CaLa2TiO6 [P21/c], (111) surface plane; r²SCAN; surface energy per unit area: 0.99 J m-2
Sc6ZnTe2 [P-62m], (11-21) surface; r²SCAN; surface energy per unit area: 1.11 J m-2
ordered Sc0.25Al0.75N [Cm], (10-1) surface plane; r²SCAN; surface energy per unit area: 1.94 J m-2
ThOs2Ge2 [I4/mmm], (116) surface plane; r2SCAN+rVV10; surface energy per unit area: 1.87 J m-2
Mn2Fe5Al [I4/mmm], (114) surface plane; r²SCAN; surface energy per unit area: 2.15 J m-2
ordered CaTe0.25S0.75 [R3m], (11-23) surface plane; r2SCAN+rVV10; surface energy per unit area: 0.60 J m-2
ordered Hg0.5Zn0.5O [R-3m], (01-12) surface plane; r²SCAN; surface energy per unit area: 0.38 J m-2
ThHg6 [P4/mmm], (112) surface plane; r²SCAN; surface energy per unit area: 0.62 J m-2
Ti2P [P-62m], (10-10) surface plane; r²SCAN; surface energy per unit area: 1.94 J m-2
Mg4Au2In5 [P2/m], (100) surface plane; r²SCAN; surface energy per unit area: 0.57 J m-2
SrCaSn [Pnma], (210) surface plane; r²SCAN; surface energy per unit area: 0.72 J m-2
CaF2-type NiSi2, (311) surface plane, spin-paired calculation; PBEsol; surface energy per unit area: 1.52 J m-2
CuV2O6 [P-1], (01-1) surface plane; r2SCAN+U; surface energy per unit area: 0.52 J m-2
Ti3W13 [Amm2], (013) surface plane; r²SCAN; surface energy per unit area: 3.58 J m-2
ordered K1.5Na0.5CrO4 [C2/c], (001) surface plane, spin-paired calculation; r²SCAN; surface energy per unit area: 0.36 J m-2
Zr4Pd2O [Fd-3m], (110) surface; PBEsol; surface energy per unit area: 1.94 J m-2